First-principles data

An O atom (neighbours In at 2.14 Å (which has 5 O), In at 2.22 Å (5 O), In at 2.32 Å (4 O), In at 2.33 Å (6 O); 2.74 Å from the defect) at an O vacancy (charge +1; the missing O was bonded to 1 In and 3 Zn; nearest metals In at 2.1 Å, Zn at 2.2 Å, Zn at 2.5 Å, Zn at 2.7 Å and Zn at 3.3 Å) in amorphous In-Ga-Zn-O (In:Ga:Zn = 3:1:1) was studied in HSE06 on r2SCAN geometries (remark: not checked against measurements; a learned potential made the glass; it may ionize in a larger cell; this form is never the stable one in HSE06), where its isotropic ¹⁷O hyperfine coupling equals -125 MHz, its principal ¹⁷O hyperfine value (smallest in size) equals -117 MHz, its principal ¹⁷O hyperfine value (middle in size) equals -117 MHz and its principal ¹⁷O hyperfine value (largest in size) equals -142 MHz.
Within harmonic transition-state theory on RPBE//rev-vdW-DF2, SiClI3* → SiClI2* + I* on the Si-terminated CoSi2(111) surface (remark: the reactant is unbound in this method, so this means little) is found to have a log10 of the forward rate constant in s⁻¹ (200 °C) of 7.9, a log10 of the forward rate constant in s⁻¹ (300 °C) of 8.9 and a log10 of the forward rate constant in s⁻¹ (400 °C) of 9.5.
Within RPBE + transition-state theory with r2SCAN vibrations, a surface Si vacancy on Ru/Si-terminated RuSi(211) (CsCl structure) (bulk-terminated surface) (remark: the same calculation in r2SCAN missed its lab check on pure metals' adatoms; this ideal face wouldn't be stable in equilibrium) is found to have a log10 of the defect's own diffusion coefficient in cm²/s at 300 °C (along [01-1]) of -12.5, a log10 of the surface mass-transport diffusivity δD in cm³/s at 100 °C (along [01-1], stoichiometric crystal) of -50.2, a log10 of the surface mass-transport diffusivity δD in cm³/s at 300 °C (along [01-1], stoichiometric crystal) of -36.3 and a log10 of the surface mass-transport diffusivity δD in cm³/s at 400 °C (along [01-1], stoichiometric crystal) of -32.4.
Ni_Hf in monoclinic HfO2 (P2_1/c) (charge 0, spin 1, about C1 symmetry, nucleus: O with 1 Ni at 2.18 Å and 2 Hf at 2.21 to 2.25 Å, 2.18 Å from the atom with the most spin) was studied in PBEsol on HSE06 geometries (remark: the ground state is unsure; not a gapped ground state in this method), where its isotropic ¹⁷O hyperfine coupling a equals -36.5 MHz, its axial ¹⁷O hyperfine coupling b (A∥ = a + 2b) equals -38.3 MHz, its quadrupole coupling eQVzz/h of ¹⁷O equals -7.94 MHz and its net spin on the atom (in its Voronoi cell) equals 0.718 electrons.
Within r2SCAN+rVV10, SiH2Cl2 adsorbed on Co(0001) precovered with 1 ML H in fcc hollows (intact molecule, surface coverage 1.19 nm^-2) (remark: not checked against measurements) is found to have an adsorption energy (negative if bound) of -0.36 eV.
an isolated pair of neutral Sb and Te atoms (lowest electronic state found, relative to the separate atoms) was studied in scalar-relativistic LDA (remark: not checked against measurements), where its interaction energy (0.35 Å apart) equals 9614.7 eV, its interaction energy (0.4 Å apart) equals 6730.9 eV, its interaction energy (0.45 Å apart) equals 4876.7 eV, its interaction energy (0.5 Å apart) equals 3609.3 eV, its interaction energy (0.6 Å apart) equals 2035.7 eV and its interaction energy (0.7 Å apart) equals 1196.3 eV.
Within LDA, orthorhombic Pca2₁ ZrO2 (pinned to the (111) surface mesh of the polar phase at -3% biaxial strain, own lowest-energy film orientation) (remark: not checked against measurements) is found to have a shortest edge of the pseudocubic cell of 4.971 Å, a middle edge of the pseudocubic cell of 4.979 Å and a longest edge of the pseudocubic cell of 5.145 Å.
A Zn atom (bonded to 5 O; 3.13 Å from the defect) at interstitial H (charge -1; as H on metal; nearest metals Zn at 1.7 Å, Zn at 1.8 Å, Zn at 2.5 Å, Zn at 2.6 Å and Zn at 3.0 Å) in indium zinc oxide (amorphous, 1 In per 3 Zn) was studied in r2SCAN (remark: such values missed their lab check; a learned potential made the glass; usually not the lowest form at this charge; includes a lasting rearrangement of the glass), where its quadrupole coupling C_Q of ⁶⁷Zn equals -21.0 MHz and its field-gradient asymmetry η equals 0.77.
Within rev-vdW-DF2, an ordered monolayer of the sulfonic acid C12H26O3S (R-SO3H → RSO3* + H*, R = dodecyl, H* on a surface anion) on bare α-Al2O3(0001) (3.41 molecules per nm², 2 per cell) is found to have a number of gauche bonds in the tails of 0 per cell, a mean number of bonds to the surface of 1.5 per molecule and a mean bond length from the molecule's O to the surface's Al of 1.84 Å.
The V_Zn-W_In complex in InGaZnO4 (P2/m) (Ga and Zn ordered in rows, charge +2, spin 1/2, on the In site with 6 O at a mean 2.19 Å, about C1 symmetry, nucleus: Ga with 4 O at 1.85 to 1.88 Å, 2.54 Å from the atom with the most spin) was studied in DD-PBE0 on HSE06 geometries (remark: not fully relaxed), where its quadrupole coupling eQVzz/h of ⁶⁹Ga equals 13.8 MHz and its net spin on the atom (in its Voronoi cell) equals -0.004 electrons.
the aqueous oxidation of the Si-Ge bond of Si(OSiH3)3-GeH3 (a cluster model of SiGe under its native oxide) by peracetic acid (3 further explicit waters, etchant at 1 mol/L, multistep oxidation) was studied in LC-ωPBE-D3(BJ)/SMD//B3LYP-D4 (remark: this method missed its lab check; the change with temperature is unreliable; ωB97M-V's barriers for Ge and SiGe are far above those from measured etch rates), where its log10 of the Eyring rate per bond in s⁻¹ (80 °C, 1 mol/L of etchant) equals -3.9.
Within r2SCAN+rVV10, pseudomorphic Rh/W(100) is found to have a biaxial misfit strain (positive if stretched) (against its own fcc (100)) of 18.0 % and a biaxial misfit strain (positive if stretched) (against bcc (100) at the same volume per atom) of 5.2 %.
The reaction Si-O + H2O → Si-OH + H-O of one molecule with one Si-O bond in densified SiO2 glass (at a typical Si–O–Si linkage of 131°, breaking bond 1.63 Å, target Si bonded to 4 O, leaving O to 2 Si) was studied in r2SCAN on r2SCAN+rVV10 geometries (remark: not checked against measurements; the glass is a bond-switching model; other bonds change too), where its energy of the molecule beside the bond before it reacts (relative to the free gas and the empty glass) equals 0.06 eV.
the antiphase boundary on (0 0 1) with displacement vector 1/2[1 0 0] in fluorite PtAl2 was studied in PBEsol+SOC + Landauer transport (remark: the same calculation in r2SCAN missed its lab check on pure metals' clean boundaries), where its specific resistance equals 0.511 fΩ m², its mean electron reflection probability equals 30.6 % and its Landauer conductance per area equals 0.5990 ×10¹⁵ S/m².
Within rev-vdW-DF2, a single SnS2 sheet placed on a single polar sheet of CuInP2Se6 (SnS2 on the polar layer's Cu-bearing face, √3×√3 on 1×1 cells twisted by 30°, polar layer strained to fit with its dipole pointing at the interface) (remark: not checked against measurements) is found to have a valence band maximum relative to the vacuum above of -5.752 eV and a conduction band minimum relative to the vacuum above of -5.409 eV.
Within PBE0-D3(BJ)/SMD//B3LYP-D4, the aqueous cleavage of the Si-N bond of Si(OH)3-NHSiH3 (a cluster model of silicon nitride) by water (helped by H2PO4⁻) (3 further explicit waters, etchant at 1 mol/L, associative path) (remark: this method missed its lab check; the change with temperature is unreliable; ωB97M-V's Si-N barriers are far below those from measured etch rates) is found to have a log10 of the Eyring rate per bond in s⁻¹ (80 °C, 1 mol/L of etchant) of 3.4 and a log10 of the Eyring rate per bond in s⁻¹ (160 °C, 1 mol/L of etchant) of 3.2.
Vacancy-assisted Si migration in TiC (Fm-3m) (on the C sublattice, in a pair with one C vacancy) was studied in HSE06 on r2SCAN geometries (remark: not checked against measurements; a hybrid on so coarse a k-mesh is unreliable in a metal; activation energies built on it missed their lab check), where its migration barrier (in all three dimensions) equals 2.13 eV.
Within HSE06 on r2SCAN geometries, an O atom (bonded to 2 In and 2 Zn; 2.99 Å from the defect) at interstitial H (charge -1; as a hydroxyl; nearest metals In at 2.6 Å, Zn at 2.7 Å, In at 2.7 Å, In at 2.7 Å and Zn at 2.8 Å) in amorphous In-Zn oxide (In:Zn = 2:1) (remark: such values missed their lab check; a learned potential made the glass; it may ionize in a larger cell; metals trap two of the electrons, and in HSE06 such forms are almost never as stable as charge +1) is found to have a quadrupole coupling C_Q of ¹⁷O of -2.19 MHz.
Within r2SCAN+rVV10, one Kr atom in silicon oxycarbide (amorphous, 9 at% C, 0 at% H, model formula Si42C10O64) (at one cell's lowest site, centred 3.46 Å from the nearest atom of the undisturbed glass, closest contacts Kr to O 3.47 Å and Kr to O 3.49 Å) (remark: not checked against measurements; the glass is a bond-switching model) is found to have a solution energy (from the free gas, negative if bound) of -0.34 eV and a zero-point correction to the solution energy of 0.01 eV.
Within r2SCAN+rVV10//rev-vdW-DF2, the reaction N2* → 2 N* on Rh(211) (remark: the same calculation in rev-vdW-DF2 missed its lab check; the slab's lower magnetic state isn't used) is found to have an activation barrier from the adsorbed reactant of 1.13 eV and an energy of the transition state relative to the gas-phase reactant of 0.19 eV.
a free pair of neutral lithium and carbon atoms (lowest of the calculated electronic states) was studied in scalar-relativistic r2SCAN, where its energy of the next electron configuration found above the lowest (1.1 Å apart) equals 0.55 eV and its energy of the next electron configuration found above the lowest (1.2 Å apart) equals 0.47 eV.
Within ωB97X-D3(BJ), an intermediate of the gas-phase ligand exchange ScCp3 + AlH3 → ScHCp2 + AlH2Cp (spin multiplicity 1, containing both the breaking and the forming bonds) is found to have a Al-C distance (bond that the reaction forms) of 2.13 Å and a Al-C Mayer bond order (bond that the reaction forms) of 0.82.
gaseous AlH2(iBu)⁻ (doublet, anion of: dihydrido(isobutyl)aluminium) was studied in ωB97X-D3(BJ), where its Hirshfeld charge on the Al atom equals -0.09 e, its Hirshfeld charge on each lone H on the central Al equals -0.24 e, its Hirshfeld charge on the isobutyl ligand equals -0.42 e, its Hirshfeld spin population on the Al atom equals 0.80, its Hirshfeld spin population on each lone H on the central Al equals 0.04 and its Hirshfeld spin population on the isobutyl ligand equals 0.12.
single Mn atom on freestanding monolayer 1H-MoSe2 with one Mo and its six coordinating Se atoms removed (at its most stable site) was studied in r2SCAN+rVV10 (remark: a lower state that displaces an atom of the sheet isn't counted), where its distance from the sheet's mid-plane equals 0.00 Å, its Bader charge of Mn equals 0.53 e, its Hirshfeld moment of Mn equals 4.51 μB, its net spin moment equals 1 μB and its shortest Mn-Mo distance equals 3.06 Å.
Within transition-state theory on optB88-vdW//r2SCAN+rVV10, MoOCl4 adsorbed on a full inhibitor layer of pyridine (bound by pyridine → C5H4N* + ½ H2; 4.7 per nm²) on clean W(110) (in-plane cell area 1.48 nm², pressure of the gas 10 Pa) (remark: not checked against measurements; each molecule is taken to wait as the bound ion; the adsorbed precursor is ionized, so this holds only at about one per cell; with estimated vibrations) is found to have a log10 of the equilibrium fractional coverage by the intact molecule, ignoring reactions (400 °C) of 0.0.
the abstraction reaction Al(CH3)2Cl + H → Al(CH3)2 + HCl in the gas phase was studied in PBE0-D3(BJ)//ωB97X-D3(BJ), where its reaction enthalpy at 298 K equals 80.1 kJ/mol.
Within r2SCAN+rVV10, one triplet O2 molecule in P-doped silica glass (PSG, atomic P/Si = 1/8, Si32P4O74 supercell) (bottleneck of a single cell, ring of 9 Si + 1 P + 10 O, center 2.06 Å from nearest unperturbed host atom, min. contact O–O 2.51 Å) (remark: not checked against measurements; the glass is a bond-switching model; the search can miss sites where the gas takes an electron or reacts) is found to have a barrier to permeation (highest point of the easiest path through the glass, relative to the free gas) of 0.54 eV, a barrier to diffusion (highest point of the easiest path through the glass, relative to the lowest site) of 0.82 eV and a zero-point correction to the barrier to permeation of 0.05 eV.
an O vacancy near the interface of ZrO2/SiO2 on the (001) surface of Si (0.1 Å into the amorphous SiO2 from interface 1, the upper (001) face of Si against SiO2, at a site bonded to 2 Si, Fermi level at the VBM of Si, against O2 molecules) was studied in HISS (remark: one site in one model; not checked against measurements), where its formation energy (charge 0) equals 4.82 eV.
Within HSE06, the V_N-Al_Si complex in sinoite (Si2N2O) (charge -1, spin 1/2, about C1 symmetry, nucleus: Si with 1 O at 1.63 Å and 3 N at 1.70 to 1.72 Å, 5.81 Å from the atom with the most spin) (remark: the isotropic part lacks core polarization) is found to have an isotropic ²⁹Si hyperfine coupling a of -25.2 MHz and an axial ²⁹Si hyperfine coupling b (A∥ = a + 2b) of -2.07 MHz.
Within r2SCAN, N_O in bixbyite In2O3 (q = -1, point group C1) is found to have a mean distance from N to 4 In neighbours (for the defect's N) of 2.133 Å and a net spin moment of 0 μB.
A C atom (bonded to 3 H and Al) of intact adsorbed AlMe2Cl on bare AlN(10-10) (coverage 1.08 per nm²) was studied in r2SCAN on r2SCAN+rVV10 geometries (remark: at best metastable, as a reacted form is lower), where its Bader charge of C (ground state) equals -0.72 e, its Bader charge of C (with the core hole, counting its charge) equals -1.37 e and its adsorbate's gain of Bader electrons with the core hole (which overstates the charge transfer) equals 0.15.
Within r2SCAN+rVV10, the reaction [C2H3O2]* + Ru(tmm)(CO)3 → [C2H3O2]Ru(tmm)(CO)2* + CO (Ru(tmm)(CO)3 = tricarbonyl(trimethylenemethane)ruthenium) at a full inhibitor layer of acetic acid (bound by AcOH + OH* → C2H3O2* + H2O; 5.6 per nm²) on Cu2O(100) with 5.6 bridging OH/nm² (model of native copper oxide) (supercell area of 1.43 nm²) (remark: an unconfirmed saddle) is found to have a reacting Ru-O distance at the transition state of 2.71 Å and a reacting Ru-C distance at the transition state of 2.65 Å.